Calculated properties

According to rev-vdW-DF2, the surface reaction MoO2_ads → MoO_ads + O_ads on Mo(321) with 16.2 × 10¹⁴ cm⁻² of preadsorbed Si (lateral cell area: 1.11 nm²) (remark: this method missed its lab check on clean surfaces' barriers; the barrier may be far too high, as the path may not begin at the reactant's lowest pose; the saddle has no imaginary mode on a rigid slab) has a transition-state energy relative to the separately adsorbed products of 1.52 eV and a ΔEa,app (covered − clean), with gas-phase reference states of 2.18 eV.
According to r²SCAN+rVV10//rev-vdW-DF2, the reaction SiH3Cl* → SiH2Cl* + H* on Si-terminated tetragonal MoSi2(112) precovered with 14.5 F per nm² (1.24 nm² cell) (remark: the same calculation in rev-vdW-DF2 missed its lab check on clean surfaces' barriers; the surface itself rearranges; the layer rearranges into a higher form than its reference, and a lower one may exist; the layer has a lower arrangement that the search missed; may include a further rebuilding of the surface) has a transition-state energy relative to the separately adsorbed products of 1.57 eV.
At the rev-vdW-DF2 level, the conversion of surface-bound SiH4 to surface-bound SiH3 and one H adatom on Ru(0001) with acac preadsorbed at an areal density of 1.9 nm⁻² (1.59 nm² cell, acac: acetylacetonate) (remark: this method missed its lab check on clean surfaces' barriers; a bond is so stretched that an adsorbate may be little more than its pieces) shows a transition-state energy relative to the separately adsorbed products of 0.40 eV.
At the rev-vdW-DF2 level, the C–N cleavage step CN(ad) → C(ad) + N(ad) on Rh(111) initially covered with 6.0 × 10¹⁴ N atoms per cm² (lateral cell area: 1.01 nm²) (remark: this method missed its lab check on clean surfaces' barriers; the layer rearranges into a lower form than its reference; the layer has a lower arrangement that the search missed) shows a transition-state energy relative to the separately adsorbed products of 1.63 eV.